According to r²SCAN, gold substituting for palladium (Au_{Pd}) in tetragonal RhPdGa in I4mm (1 of 9 replaced) has a unit cell dimension a of 2.925 angstrom, a c lattice constant of 9.988 angstrom, a mean distance between the dopant and its 13 nearest neighbours of 2.828 angstrom and a per-atom volume change ΔV/V_0 of 0.857 %.
At the r²SCAN level, Ga substituting for Pd in MnP-type PdSi in Pnma (1 in 16) shows a unit cell dimension a of 5.577 angstrom, a b of 3.483 angstrom, a c lattice constant of 6.128 angstrom, a mean distance between the dopant and its 10 nearest neighbours of 2.700 angstrom and a per-atom volume change ΔV/V_0 of 0.821 %.
At the r²SCAN level, copper substituting for cobalt (Cu_{Co}) in monoclinic Ac2CoSnO6 in C2/m (1 of 4 replaced) (remark: not the ground state) shows a unit cell dimension a of 10.04 angstrom, a b of 5.694 angstrom, a c lattice constant of 5.780 angstrom, a mean distance between the dopant and its 6 nearest neighbours of 2.105 angstrom and a per-atom volume change ΔV/V_0 of 0.155 %.
At the r²SCAN level, I substituting for Te in Cd5S2Se2Te in Cm (1 in 4) shows a unit cell dimension a of 22.58 angstrom, a b of 4.339 angstrom, a c lattice constant of 6.127 angstrom, a mean distance between the dopant and its 4 nearest neighbours of 3.042 angstrom and a per-atom volume change ΔV/V_0 of 1.331 %.
At the r²SCAN level, hexagonal IrRh3Cu3 in P6_3/m shows a unit cell dimension a of 6.960 angstrom and a c lattice constant of 4.336 angstrom.
At the r²SCAN level, tetragonal TiMo5Pt2 in P-4m2 shows a unit cell dimension a of 4.988 angstrom and a c lattice constant of 4.995 angstrom.
At the r²SCAN level, Ta substituting for V in MgV2Ga4 in I4/mmm (1 in 8) (remark: doubtful: the cells may be in different spin or electronic states, so their differences needn't come from the stated change) shows a unit cell dimension a of 6.493 angstrom, a c lattice constant of 5.330 angstrom, a mean distance between the dopant and its 10 nearest neighbours of 2.725 angstrom and a per-atom volume change ΔV/V_0 of 4.287 %.
According to r²SCAN, tetragonal ScAgSe2 in P-42_1m has a unit cell dimension a of 6.585 angstrom and a c lattice constant of 4.045 angstrom.
According to r²SCAN, B substituting for Si in cubic CaSiO3 perovskite in Pm-3m (1 in 8) (remark: doubtful: the cell's symmetry or starting geometry may have kept it from a lower structure) has a unit cell dimension a of 3.559 angstrom, a mean distance between the dopant and its 6 nearest neighbours of 1.763 angstrom and a per-atom volume change ΔV/V_0 of -1.037 %.
At the r²SCAN level, tetragonal Mg5LaAg4 in P4/mmm shows a unit cell dimension a of 3.310 angstrom and a c lattice constant of 18.58 angstrom.
According to r²SCAN, phosphorus substituting for antimony (P_{Sb}) (site 3 of 3) in monoclinic Ga2AlAsSb2 in P2 (1 of 8 replaced) has a unit cell dimension a of 5.940 angstrom, a b of 5.942 angstrom, a c lattice constant of 9.335 angstrom, a mean distance between the dopant and its 4 nearest neighbours of 2.409 angstrom and a per-atom volume change ΔV/V_0 of -2.962 %.
At the PBEsol level, Co5Ag3 in P2/m shows a unit cell dimension a of 4.577 angstrom, a b of 2.631 angstrom and a c lattice constant of 8.600 angstrom.
At the r²SCAN level, cadmium substituting for gallium (Cd_{Ga}) (site 1 of 2) in triclinic GaAl2N2As in P1 (1 of 8 replaced) shows a unit cell dimension a of 3.371 angstrom, a b of 5.595 angstrom, a c lattice constant of 9.289 angstrom, a mean distance between the dopant and its 4 nearest neighbours of 2.393 angstrom and a per-atom volume change ΔV/V_0 of 0.848 %.
At the r²SCAN level, S substituting for N (next to 2 Al and 2 Ga) in YGa2AlN4 in Pmm2 (25% S) shows a unit cell dimension a of 3.467 angstrom, a b of 6.902 angstrom, a c lattice constant of 5.008 angstrom, a mean distance between the dopant and its 4 nearest neighbours of 2.470 angstrom and a per-atom volume change ΔV/V_0 of 19.57 %.
At the r²SCAN level, Rh5CuAl6 in Immm shows a unit cell dimension a of 4.237 angstrom, a b of 5.856 angstrom, a c lattice constant of 12.77 angstrom, a volumetric mass density of 7.756 g/cm³, an average nearest-neighbour interatomic distance of 2.568 angstrom and a min. internuclear distance of 2.564 angstrom.
At the r²SCAN level, monoclinic Ca8RhAg2 in C2/m shows a unit cell dimension a of 18.61 angstrom, a b of 5.315 angstrom, a c lattice constant of 7.161 angstrom, a volumetric mass density of 3.142 g/cm³, an average nearest-neighbour interatomic distance of 3.023 angstrom and an interaxial angle β in the conventional cell of 107.5 °.